Calculated properties

interstitial hydrogen in amorphous indium germanium oxide (In:Ge = 5:1), average over 9 sites with 2 In around the site
functional: HSE
remark: a learned potential made the glass; probably too shallow; leaves out levels buried in the valence band
filled Kohn-Sham level of H relative to the conduction band minimum, charge -1: -1.76 eV